DFT results

Formula & Symmetry & measured & Theory & Result \\
\hline
Ti6Ru5Cu3 & P4/mmm & - & PBE & ρ_calc 8.18 g/cm3; decomposition energy (negative if stable) 31 meV per atom; E_coh 5.97 eV/atom; DOS(EF) 0.57 per eV per atom \\
Ac3AlN & Pm-3m & - & r2SCAN & ρ_calc 7.96 g/cm3; decomposition energy (negative if stable) -10 meV per atom; E_coh 4.48 eV/atom; DOS(EF) 0.41 per eV per atom \\
B19 VPt & - & - & r2SCAN & ρ_calc 14.25 g/cm3; decomposition energy (negative if stable) -113 meV per atom; E_coh 5.85 eV/atom; DOS(EF) 0.48 per eV per atom \\
Ga2O3 & P63/mmc & Ga2O3 (corundum, R-3c): density = 6.44 g/cm³ (calculated from unit cell); Ga2O3 (β, monoclinic, C2/m): cohesive energy = 4.9031 eV per atom (0 K) & r2SCAN & ρ_calc 6.11 g/cm3; E_coh 4.85 eV/atom \\
KBS2 & R-3c & - & r2SCAN+rVV10 & ρ_calc 1.97 g/cm3; decomposition energy (negative if stable) -43 meV per atom; E_coh 4.36 eV/atom \\
Y3C3SBr & C2/m & - & r2SCAN+rVV10 & ρ_calc 4.66 g/cm3; decomposition energy (negative if stable) 4 meV per atom; E_coh 6.36 eV/atom; DOS(EF) 0.24 per eV per atom \\
BaMoOsP2 & I-4m2 & - & BEEF-vdW & ρ_calc 7.74 g/cm3; DOS(EF) 0.81 per eV per atom \\
wurtzite-derived Mg2PN3 & - & - & r2SCAN+rVV10 & ρ_calc 3.14 g/cm3; decomposition energy (negative if stable) -247 meV per atom; E_coh 4.77 eV/atom \\
PbCuAsO4 & P-1 & - & r2SCAN & ρ_calc 6.34 g/cm3; decomposition energy (negative if stable) 1 meV per atom; E_coh 4.22 eV/atom \\
CaNiO3 & R-3c & - & r2SCAN & ρ_calc 4.85 g/cm3; decomposition energy (negative if stable) 118 meV per atom; E_coh 4.86 eV/atom \\
PbHfO3 & Ima2 & - & r2SCAN & ρ_calc 10.16 g/cm3; decomposition energy (negative if stable) 20 meV per atom; E_coh 6.30 eV/atom \\
LiCrSnSe4 & P2/m & - & r2SCAN+rVV10 & ρ_calc 5.26 g/cm3; decomposition energy (negative if stable) 15 meV per atom; E_coh 3.63 eV/atom \\
Ta2Ru3RhB4 & P1 & - & PBE & ρ_calc 11.79 g/cm3; decomposition energy (negative if stable) 13 meV per atom; E_coh 7.25 eV/atom; DOS(EF) 0.82 per eV per atom \\
K3Cu3N2 & R-3m & - & r2SCAN+rVV10 & ρ_calc 4.03 g/cm3; decomposition energy (negative if stable) 79 meV per atom; E_coh 3.11 eV/atom \\
CsNaLi3Cl5 & Pmc21 & - & r2SCAN & ρ_calc 2.39 g/cm3; decomposition energy (negative if stable) 33 meV per atom; E_coh 3.39 eV/atom \\
AgBi(IO3)4 & Cc & - & r2SCAN+rVV10 & ρ_calc 6.10 g/cm3; decomposition energy (negative if stable) 2 meV per atom; E_coh 3.07 eV/atom \\
Nb3PdAu & I4mm & - & r2SCAN & ρ_calc 11.23 g/cm3; decomposition energy (negative if stable) -6 meV per atom; E_coh 5.61 eV/atom; DOS(EF) 0.52 per eV per atom \\
AgYTe2 & P3m1 & density = 6.6 g/cm³ (trigonal, CuScS2 type, X-ray) & r2SCAN+rVV10 & ρ_calc 5.99 g/cm3; decomposition energy (negative if stable) 31 meV per atom; E_coh 4.18 eV/atom \\
Os2BeSi & Fm-3m & - & r2SCAN & ρ_calc 14.74 g/cm3; E_coh 6.48 eV/atom; DOS(EF) 0.50 per eV per atom \\
KCaF3 & R-3c & KCaF3 (Pnma): density = 2.67 g/cm³ (single crystal, laser host, lightly Yb-doped) & r2SCAN & ρ_calc 2.71 g/cm3; decomposition energy (negative if stable) 8 meV per atom; E_coh 4.82 eV/atom \\
BaMg2Sb2 & I4/mmm & BaMg2Sb2 (Al2CaSi2 type, P-3m1): density = 4.47 g/cm³ (X-ray density) & r2SCAN+rVV10 & ρ_calc 4.68 g/cm3; decomposition energy (negative if stable) 37 meV per atom; E_coh 3.21 eV/atom \\
Na2AlBS4 & I-4 & - & r2SCAN & ρ_calc 2.26 g/cm3; decomposition energy (negative if stable) 53 meV per atom; E_coh 4.08 eV/atom \\
AcBiTe & P4/nmm & - & r2SCAN & ρ_calc 8.73 g/cm3; decomposition energy (negative if stable) -78 meV per atom; E_coh 4.13 eV/atom; DOS(EF) 0.09 per eV per atom \\
BeNiF6 & R-3 & - & r2SCAN+U & ρ_calc 4.11 g/cm3; decomposition energy (negative if stable) 103 meV per atom \\